First-principles data

formula; symmetry; theory; volume per atom [Å³ per atom]
magnesium tin phosphide (Mg2SnP2); No. 115; PW91; 21